Compound & Space group & Method & Result \\
\hline
K4CrO5 & #79 & HSE06 hybrid DFT & computed band-gap energy 2.71 eV \\
Ba6Ca2RuIr3O18 & #8 & r2SCAN meta-GGA & DOS at the Fermi level 0.22 per eV per atom \\
SrRhSn4 & #63 & r2SCAN meta-GGA & average partial charge on strontium by Bader partitioning 1.36 e; average partial charge on rhodium by Bader partitioning -1.02 e; average partial charge on tin by Bader partitioning -0.08 e \\
Rh3Zn7 & #12 & r2SCAN meta-GGA & volume-specific absorption cross-section σ_abs/V of a small sphere in H₂O (400–700 nm) 20 μm²/μm³; volume-specific absorption cross-section σ_abs/V of a small sphere in H₂O (700–1350 nm) 5.8 μm²/μm³ \\
Sr2PtAlO6 & P-1 & r2SCAN meta-GGA & Al NQCC (absolute value) 0.357 MHz; highest ν_NQR(Al) 0.097 MHz \\
In15Bi4Sb & #123 & r²SCAN+rVV10 & In 5s partial density of states at the Fermi level per eV per In atom 0.16; In 5p partial density of states at the Fermi level per eV per In atom 0.24; Bi 6s partial density of states at the Fermi level per eV per Bi atom 0.039; Bi 6p partial density of states at the Fermi level per eV per Bi atom 0.62; Sb 5s partial density of states at the Fermi level per eV per Sb atom 0.049; Sb 5p partial density of states at the Fermi level per eV per Sb atom 0.60 \\
CoFe(PO4)2 & #1 & r²SCAN+U & P–O nearest-neighbor distance 1.51 Å; Co–O nearest-neighbor distance 1.87 Å; Fe–O nearest-neighbor distance 1.90 Å \\
Ti6Ir5Ga & #12 & r2SCAN meta-GGA & average Bader volume of Ti 9.2 Å3; average Bader volume of Ir 21.7 Å3; average Bader volume of Ga 15.9 Å3 \\
NaInGeSe4 & #82 & r²SCAN+rVV10 & zz component of the Na electric-field-gradient tensor in its principal axis system 0.84 ×10²¹ V/m²; asymmetry parameter of the electric field gradient at Na 0.00; Na NQCC (absolute value) 2.12 MHz; highest ν_NQR(Na) 1.06 MHz; zz component of the In electric-field-gradient tensor in its principal axis system 12.2 ×10²¹ V/m²; asymmetry parameter of the electric field gradient at In 0.00 \\
Rb5HCl4 & #71 & r²SCAN+rVV10 & ΔE(VB1–VB2) 2.26 eV \\
Co3(C4O4)2(OH)2 & C2/m & r2SCAN meta-GGA & average partial charge on cobalt by Bader partitioning 1.45 e; average partial charge on hydrogen by Bader partitioning 0.58 e; average partial charge on carbon by Bader partitioning 0.88 e; average partial charge on oxygen by Bader partitioning -1.25 e \\
Ba2TiAs3 & #63 & r²SCAN+rVV10 & DOS at the Fermi level 0.28 per eV per atom \\